bare (100) face of TiN, tricarbonyl(trimethylenemethane)ruthenium adsorbed on a full inhibitor layer of 1-octanethiol (bound by OctSH → C8H17S* + ½ H2; 5.6 per nm²), less one molecule per cell,, in-plane cell area 1.78 nm² | r2SCAN+rVV10 (remark: not checked against measurements; its electronic state is in doubt; the reference layer relaxed to a lower form) | ΔE_ads for the molecularly adsorbed state (negative = stable) -0.46 eV
clean Cu(110), bis(ethylcyclopentadienyl)ruthenium adsorbed on a full inhibitor layer of (dimethylamino)trimethylsilane (bound by SiMe3(NMe2) → SiC5H14N* + ½ H2; 1.9 per nm²), less one molecule per cell,, in-plane cell area 1.08 nm² | r2SCAN+rVV10 (remark: not checked against measurements) | ΔE_ads for the molecularly adsorbed state (negative = stable) -1.42 eV
clean Ru(0001), bis(cyclopentadienyl)cobalt adsorbed on a full inhibitor layer of butanethiol (bound by BuSH → C4H9S* + ½ H2; 5.7 per nm²), less one molecule per cell,, in-plane cell area 1.57 nm² | rev-vdW-DF2//r2SCAN+rVV10 (remark: not checked against measurements) | ΔE_ads for the molecularly adsorbed state (negative = stable) -0.46 eV
amorphous HfO2 surface bearing 6.7 OH groups per nm², H2O adsorbed on a full inhibitor layer of butyl(dimethylamino)dimethylsilane (bound by SiMe2(nBu)(NMe2) + H* → SiC6H15* + C2H7N; 2.5 per nm²), in-plane cell area 1.19 nm² | optB88-vdW//r2SCAN+rVV10 (remark: r2SCAN+rVV10 missed its lab check on layers' densities and losses; one patch of a glass that a learned potential made) | ΔE_ads for the molecularly adsorbed state (negative = stable) -0.98 eV
amorphous SiO2 surface bearing 4.1 OH groups per nm², H2 adsorbed on a full inhibitor layer of butanoic acid (bound by nPrCOOH + OH* → C4H7O2* + H2O; 3.4 per nm²), in-plane cell area 1.45 nm² | r2SCAN+rVV10 (remark: this method missed its lab check on layers' densities and losses; one patch of a glass that a learned potential made; the slab has a lower form) | ΔE_ads for the molecularly adsorbed state (negative = stable) -0.10 eV
hydroxyl-covered wurtzite ZnO(0001) (bridging OH coverage 5.6 nm⁻²), tricarbonyl(2,3-dimethylbutadiene)ruthenium adsorbed, in-plane cell area 1.08 nm² | optB88-vdW//r2SCAN+rVV10 (remark: not checked against measurements; a lower, reacted state exists; the polar slab has an unscreened field) | ΔE_ads for the molecularly adsorbed state (negative = stable) -0.86 eV
clean W(110), tetrakis(dimethylamido)hafnium adsorbed on a full inhibitor layer of butyltrihydroxysilane (bound by Si(nBu)(OH)3 → SiC4H11O3* + ½ H2; 5.4 per nm²), less one molecule per cell,, in-plane cell area 1.48 nm² | r2SCAN+rVV10 (remark: not checked against measurements; the reference layer relaxed to a lower form) | ΔE_ads for the molecularly adsorbed state (negative = stable) -0.61 eV
disordered RuO2 on Ru(0001) with an OH density of 3.8 nm⁻² (ruthenium native-oxide model), bis(ethylcyclopentadienyl)ruthenium adsorbed, in-plane cell area 1.57 nm² | r2SCAN+rVV10 (remark: not checked against measurements; one patch of a glass that a learned potential made) | ΔE_ads for the molecularly adsorbed state (negative = stable) -1.29 eV
amorphous Si3N4 with surface densities of 4.3 NH2 and 4.3 NH per nm², HfCl4 adsorbed on a full inhibitor layer of phenol (bound by phenol → C6H5O* + H*; 1.7 per nm²), in-plane cell area 1.16 nm² | rev-vdW-DF2//r2SCAN+rVV10 (remark: not checked against measurements; one patch of a glass that a learned potential made; the slab has a lower form) | ΔE_ads for the molecularly adsorbed state (negative = stable) -1.70 eV